Simulation summary

Task: estimate the HSE06+D3 result for Si₃C [I4̄2d, tetragonal].
Answer: net magnetic moment 0.00 μB/atom

Task: estimate the r2SCAN meta-GGA result for Er3PdCu [R3] (remark: 4f moments left out).
Answer: net magnetic moment 0.00 μB/atom

Q: What does r²SCAN+U give for BaNiO2 [Cmcm]?
A: The density is 6.03 g/cm³ and the energy above competing phases is 22 meV/atom.

Q: What does r2SCAN meta-GGA give for HgBeF4 [P21/c]?
A: The volume is 11.6 Å³/atom.

Q: What does r2SCAN meta-GGA give for Hf8N [P2/m]?
A: The shear modulus is 72 GPa and the Young's modulus is 182 GPa.

Task: estimate the DD-r²SCANH with spin-orbit coupling result for Zr₂As₂O₉ [Cmcm, orthorhombic].
Answer: computed band gap 5.80 eV

Task: estimate the r²SCAN+rVV10 result for InAu₂La₂ (221) [P4/mbm, tetragonal].
Answer: surface energy 1.17 J/m2

Task: estimate the HSE06 hybrid DFT result for ZnBi₂O₄ [P4/ncc, tetragonal].
Answer: volume 15.9 Å³/atom

Q: What does r2SCAN meta-GGA give for Ir₂CsO₄ [P2₁/m, monoclinic]?
A: The shear modulus is 29 GPa and the Young's modulus is 79 GPa.

Q: What does r²SCAN+rVV10 give for Zr₂Se₃ [Fddd, orthorhombic]?
A: The formation energy is -1.59 eV/atom.

Task: estimate the r2SCAN meta-GGA result for Sc5As2 [Cmcm].
Answer: surface energy of the lowest termination of the easiest face 0.95 J/m²

Task: estimate the r2SCAN meta-GGA result for ZnCaGeO₄ [Pnma, orthorhombic].
Answer: shear modulus 45 GPa and Young's modulus 119 GPa